Calculated properties

K₃Mg₂F₇ (I4/mmm) | PET-OMAD-S (machine-learned potential) | mean atomic volume: 13.9 Å^3/atom